DFT results

| Crystal | Case | Method | Remark | Co 2p3/2 chemical shift referenced to the substrate's own Co 2p3/2 line [eV] |
|---|---|---|---|---|
| bare (0001)-oriented cobalt surface | surface Co atom (bonded to H and 9 Co, and to Si of the adsorbate; 0.1 Å above the adsorbate-free surface's top heavy atom) beside reacted SiHCl3 (split into Cl2Si (on Co), H (on Co) and Cl (on Co)), coverage = 1.19/nm2 | RPBE ΔSCF on r2SCAN+rVV10 geometries | its lab check passed, but had no case like this; other products may be lower; about the mean of a spin-split line | -0.05 |
| clean Si-Co-Si trilayer-terminated CoSi2(111) | surface Co atom (bonded to H and 7 Si; 0.6 Å below the adsorbate-free surface's top heavy atom) beside reacted SiH2(NEt2)2 (split into C8H21N2Si (on Co and Si) and H (on Co)), coverage = 0.91/nm2 | PBEsol ΔSCF on r2SCAN+rVV10 geometries | its lab check passed, but had no case like this; other products may be lower | 0.01 |